DFT results

Fe1 Nb1 S4 in P-6m2, hexagonal; LDA; average DOS within approximately ±0.2 eV of the Fermi level: 0.719 states/eV per atom; electron spin polarization in an energy window around E<sub>F</sub>: -13.50 %; highest spin moment of any atom: 1.269 μ_B
4H-Ag in P6<sub>3</sub>/mmc, hexagonal, started as P63/mmc; GGA-PBE; ρλ product along [001]: 9.130 10⁻¹⁶ Ω m²; structural energy difference ΔE relative to the fcc phase: 3.28 meV/atom
Co1 Ru2 in P-3m1, trigonal; PET-OMat-S (machine-learned potential); formation energy from the elements: 0.19 eV per atom
rock-salt BaS in Fm-3m; GGA-PBE; formation energy from the elements: -2.11 eV per atom [measured: formation enthalpy = -460.2 kJ/mol (298.15 K)]
F2 Li1 in Cmce, orthorhombic; rVV10; average DOS within approximately ±0.4 eV of the Fermi level: 0.185 states/eV per atom; highest phonon frequency at q = 0 for the cell used in the calculation: 470.5 cm-1
Mo3 Se8 W1 in Pmm2, orthorhombic, +1.5% biaxial strain in the (010) plane, other dimensions held; rev-vdW-DF2; calculated VBM–CBM gap: 0.81 eV
fcc Cu; TPSS; average DOS within approximately ±0.2 eV of the Fermi level: 0.293 states/eV per atom; mean Fermi velocity ⟨v<sub>F</sub>⟩: 11.10 10⁵ m/s
TaNbN2 in P-6m2; PET-OMAD-S (machine-learned potential) (remark: without LO-TO splitting); top zone-centre optical mode: 662 cm-1
La2NiSnO6 in P4/mmm, at 6 GPa; PET-OMat-S (machine-learned potential); mean atomic volume: 12.6 Å3/atom
Ga2 Ru1 Sc4 Zn1 in R-3m, rhombohedral, -2.25% uniaxial strain along [0001], other dimensions held; GGA-PBEsol; average DOS within approximately ±0.2 eV of the Fermi level: 0.476 states/eV per atom; elastic strain energy: 6.663 meV/atom; applied uniaxial stress (σ > 0 for tension): -5.367 GPa
Ta2ZrN3 in P-62m; PET-OMAD-S (machine-learned potential) (remark: without LO-TO splitting); top zone-centre optical mode: 731 cm-1
Ni1 Si1 in Pmmn, orthorhombic, +0.75% biaxial strain in the (001) plane; GGA-PBE; maximum distance from Ni to its first-shell neighbors: 2.691 Å; strain component in the direction normal to (001): -0.418 %